DFT results

1. Nb3B4 (Immm): LAK (remark: not checked against measurements) ballistic conductance per area (across the (001) plane) 0.613 ×10¹⁵ S/m², ballistic conductance per area (across the (100) plane) 0.804 ×10¹⁵ S/m², ballistic conductance per area (across the (010) plane) 0.711 ×10¹⁵ S/m², ballistic conductance per area (across the (110) plane) 0.721 ×10¹⁵ S/m², ballistic conductance per area (across the (101) plane) 0.797 ×10¹⁵ S/m², ballistic conductance per area (across the (011) plane) 0.706 ×10¹⁵ S/m²
2. monoclinic cobalt monogermanide: LAK (remark: not checked against measurements) ballistic conductance per area (across the (001) plane) 0.429 ×10¹⁵ S/m², ballistic conductance per area (across the (100) plane) 0.319 ×10¹⁵ S/m², ballistic conductance per area (across the (010) plane) 0.943 ×10¹⁵ S/m², ballistic conductance per area (across the (110) plane) 0.903 ×10¹⁵ S/m², ballistic conductance per area (across the (101) plane) 0.419 ×10¹⁵ S/m², ballistic conductance per area (across the (011) plane) 0.831 ×10¹⁵ S/m²